First-principles data

r2SCAN gives a Ga atom (bonded to 4 O; 3.64 Å from the defect) at an O vacancy holding two H (charge +2; as one H on metal and a hydroxyl; the missing O was bonded to 2 In and 1 Zn; nearest metals In at 2.0 Å, Zn at 2.5 Å, Zn at 2.8 Å, Zn at 3.7 Å and Ga at 4.0 Å) in low-density a-InGaZnO$_{4}$ model with ρ = 4.75 g·cm⁻³ (remark: such values missed their lab check; a learned potential made the glass; includes a lasting rearrangement of the glass) a ⁷¹Ga quadrupolar coupling constant C_Q of -11.7 MHz and an electric-field-gradient (EFG) asymmetry η of 0.63.